Simulation summary

gaseous MgCp2(OH2)⁺, doublet, cation of: aquabis(cyclopentadienyl)magnesium by ωB97X-D3(BJ) → zero-point energy correction 5.214 eV
gaseous CoF(iPr-amd), name: (N,N'-diisopropylacetamidinato)fluorocobalt by ωB97X-D3(BJ) → zero-point energy correction 6.732 eV
gaseous Cu(thd)2⁻, singlet, anion of: bis(2,2,6,6-tetramethyl-3,5-heptanedionato)copper by ωB97X-D3(BJ) → zero-point energy correction 15.354 eV
gaseous Sc(NEtMe)2(OH)⁻, doublet, anion of: bis(ethylmethylamido)(hydroxo)scandium by ωB97X-D3(BJ) → zero-point energy correction 6.263 eV